{"compound": "Al2O3 on GaN(0001)", "system": "Ga vacancy (charge +3; 6.1 Å into the GaN from the interface at the Ga face (0001) of GaN; nearest its centre are N at 0.7 Å, N at 1.6 Å and N at 1.7 Å) in a stack", "method": "PBEsol on HSE06 geometries", "remark": "atoms' shifts narrowly missed their lab check; one small model of the interface; the glass has partly ordered; atoms move off their sites", "defect-induced initial-state ΔEB(N 1s) for one atom at a distance of 0.7 Å from the defect center [eV]": 4.53, "defect-induced initial-state ΔEB(N 1s) for one atom at a distance of 1.6 Å from the defect center [eV]": 2.74, "defect-induced initial-state ΔEB(N 1s) for one atom at a distance of 1.7 Å from the defect center [eV]": 2.46, "defect-induced initial-state ΔEB(N 1s) for one atom at a distance of 2.0 Å from the defect center [eV]": -0.45, "initial-state Ga 2p binding-energy shift caused by the defect (one atom 3.1 Å from the defect's centre, the 4th highest in value of 4 sorts there) [eV]": 0.36, "change in Ga 2p binding energy on introducing the defect (initial-state model, single-atom value, 3rd highest among 4 kinds of site 3.1 Å from the defect centre) [eV]": 0.42}
{"compound": "SiO2 (nitrided) on SiC (4H polytype, polar planes)", "system": "O vacancy (charge 0; 0.6 Å into the amorphous SiO2 from the interface at the C face (000-1) of 4H-SiC; nearest its centre are Si at 1.0 Å, C at 1.2 Å and O at 1.8 Å) in a stack", "method": "PBEsol on HSE06 geometries", "remark": "atoms' shifts narrowly missed their lab check; one small model of the interface; a lower structure may be missing", "defect-induced initial-state ΔEB(N 1s) for one atom at a distance of 3.5 Å from the defect center [eV]": -0.11, "defect-induced initial-state ΔEB(O 1s) for one atom at a distance of 3.6 Å from the defect center [eV]": -0.02, "defect-induced chemical shift of the silicon 2p binding energy (initial state, one atom, lower-valued of 2 environments at 3.7 Å from the defect centre) [eV]": 0.01, "initial-state Si 2p core-level shift (CLS) in binding energy due to the defect for a single atom at 3.7 Å from its centre (higher in value of 2 inequivalent sites there) [eV]": 0.08}